clean Cu2O(111) surface, S atom (in CH3O3S; bonded to 3 O and C; accepting an H bond from O) of reacted MeSO3H (split into CH3O3S (on Cu) and H (on O)), coverage 0.81 × 10¹⁴ cm⁻² by r2SCAN ΔSCF on r2SCAN+rVV10 geometries (remark: not checked against measurements; another termination may be more stable; the surface is metastable, as it has a lower form; includes a rearrangement of the slab; other products may be lower) => initial-state part of the S 2p3/2 shift (relative to S bonded to 3 O and C in gaseous MeSO3H) 0.17 eV
non-crystalline In-Zn oxide of metal composition In:Zn = 2:1, O atom (bonded to 2 In and 2 Zn at 2.04 to 2.31 Å), pristine, quenched model 7 by HSE06 on r2SCAN geometries (remark: such values missed their lab check; a learned potential made the glass) => C_Q (e²qQ/h) of ¹⁷O -3.18 MHz
BaF2 in Fm-3m, fluorite structure, (001)[110] shear, other stress components relaxed by RPBE (remark: not checked against measurements; in r2SCAN an instability sets in before the peak) => engineering shear strain γ_m corresponding to the stress maximum 24.5 %
interstitial W in a-SiN:H with 20 at.% H, charge state +3, averaged over the lowest-energy site in each cell by r2SCAN (remark: this method missed its lab check; the glass is a bond-switching model) => separation of the tungsten atom from its closest neighbor 1.85 Å
HfO2 in Pca21, W on Hf's site, charge 0, spin 1, about C1 symmetry, nucleus: Hf with 7 O at 2.04 to 2.25 Å, 3.51 Å from the atom with the most spin by DD-PBE0 on HSE06 geometries (remark: hardly checked against measurements for such a metal; the electron may be partly the host's own; the isotropic part lacks core polarization) => ¹⁷⁷Hf isotropic hyperfine parameter a_iso 5.71 MHz, ¹⁷⁷Hf anisotropic hyperfine parameter b (A∥ = a + 2b) 0.34 MHz
Al vacancy near the interface of SiO2 deposited on the polar faces of Al0.25Ga0.75N, interface 1 (SiO2 against metal-polar (0001) Al0.25Ga0.75N), 5.8 Å into Al0.25Ga0.75N, bonded to 4 N by r2SCAN (remark: one site in one model; the defect moves or rebonds away from this site; not converged with the cell's size; an unsure charge correction; the same calculation in HSE06 missed its lab check) => Hubbard U of the defect level, U_eff, with q = +3 as the middle charge state 0.92 eV
V_O defect in the vicinity of the interface between HfO2/SiO2 and Si0.5Ge0.5(001) coherently strained to Si, 0.3 Å into the Si0.5Ge0.5 from interface 1, the upper (001) face of Si0.5Ge0.5 against SiO2, total charge 0, reaction: Si-Si + HF → Si-F + H-Si by r2SCAN (remark: one path at one site in one model; an end point may not be fully relaxed; more than one step, with one saddle converged; not checked against measurements) => E_a,rev 1.77 eV
SiO2(101) (α-cristobalite, 4.9 single silanols/nm²), band of the O-H stretch of weakly hydrogen-bonded OH bonded to Si (the lower in wavenumber of 2 such; one mode per cell) at the reacting site after the step Mg-O-H* + HfCl4 → Mg-O-HfCl3* + HCl (earlier: MgCp2 binds at O-H and loses Cp as CpH, then H2O replaces the grafted group's Cp with OH, releasing CpH), cell area 1.6 nm² by PBEsol (remark: not checked against measurements; the product may have lower forms) => per-cell infrared absorption intensity for light polarized normal to the surface 330 km/mol
amorphous phase of InGaZnO4 (3 K/ps quench), Ga atom (bonded to 6 O at 1.92 to 2.13 Å), pristine, quenched model 6 by r2SCAN (remark: such values missed their lab check; a learned potential made the glass) => C_Q(⁷¹Ga) 13.5 MHz, quadrupole asymmetry parameter η 0.52
third transition state in the aqueous cleavage of the Hf-N bond of HfF3-NH2 (a cluster model of the oxidised surface of a nitride of Hf) by HF2⁻, 3 further explicit waters, etchant at 1 mol/L, a path on which the metal first binds the new group; at this point: Hf-N breaks by ωB97M-V/SMD//B3LYP-D4 => WBI of the Hf–N bond to the leaving group 0.15, net atomic charge of the hafnium centre from intrinsic atomic orbitals 1.86 e, IAO charge on the leaving N -0.84 e
amorphous In-Ga oxide (In:Ga = 1:2), O atom (bonded to 2 In and 2 Ga; 3.27 Å from the defect) at an O vacancy (charge +2; the missing O was bonded to 3 Ga; nearest metals Ga at 2.0 Å, Ga at 2.1 Å, Ga at 2.2 Å, In at 3.2 Å and Ga at 3.7 Å) by r2SCAN (remark: such values missed their lab check; a learned potential made the glass; includes a lasting rearrangement of the glass) => C_Q (e²qQ/h) of ¹⁷O -3.35 MHz, quadrupole asymmetry parameter η 0.61
the aqueous conversion of [Bi(C2H5O7P2)(H2O)4] (roughly pentagonal bipyramidal, singlet, ligand bound by 1 alcohol O and 2 phosphoryl O, protonated at phosphoryl O ×2) to [Bi(C2H5O7P2)(H2O)5] (dodecahedral, singlet, ligand bound by 3 phosphoryl O, protonated at alcohol O and phosphoryl O), balanced by liquid water; ligand, in any protonation state: 1-hydroxyethane-1,1-diphosphonate by ωB97M-V/SMD//B3LYP-D4 with no outer waters (remark: not checked against measurements) => standard ΔG at 25 °C 7.8 kJ mol⁻¹
GaN, Sn–B complex (Sn_Ga–B_Ga), charge +1, atom: Sn with 4 N at 2.04 to 2.08 Å, part of the defect by r2SCAN => net Bader charge on Sn in the ground state 1.99 e
polar orthorhombic (Pca21) Hf0.5Zr0.5O2 with Na on 6.25% of the cation sites and compensating vacancies on 4.69% of the O sites, mechanically free, single Hf15Zr15Na2O61 SQS, monodomain, long axis as 1, polarization as 3, sign of P taken from the fluorite reference by r2SCAN+rVV10 (remark: not checked against measurements) => piezoelectric charge constant d33 -1.3 pm/V, piezoelectric charge constant d31 8.6 pm/V, piezoelectric charge constant d32 -7.0 pm/V, piezoelectric charge constant d15 4.1 pm/V, piezoelectric charge constant d24 12.1 pm/V, clamped-film piezoelectric coefficient d33,f along c -1.32 pm/V
decomposition COOH* → CO* + OH* on CuAl(001) in its η2 phase (Al/Cu-terminated, axes b < c < a) by optB88-vdW//rev-vdW-DF2 (remark: the same calculation in rev-vdW-DF2 missed its lab check) => reaction barrier measured from the adsorbed reactant 0.58 eV
F/Si(100)-(2×1) (1 ML, one F per dimer atom), surface Si atom (bonded to F and 2 Si, and to C of the adsorbate; 1.4 Å below the adsorbate-free surface's top heavy atom) beside reacted hexafluorobutadiene (split into C4F5 (on Si) and F (on Si)), coverage 0.85 × 10¹⁴ cm⁻² by r2SCAN ΔSCF on r2SCAN+rVV10 geometries (remark: its lab check passed, but had no case like this; other products may be lower) => Si 2p3/2 BE (vs. E_vac of the adsorbate-free surface, one-point calibration to experiment) 107.09 eV, ΔBE(Si 2p3/2) vs. the substrate peak 1.55 eV, initial-state term of ΔE_B(Si 2p3/2) relative to the substrate line 0.93 eV, core-hole screening contribution to the Si 2p3/2 BE shift relative to the substrate signal 0.62 eV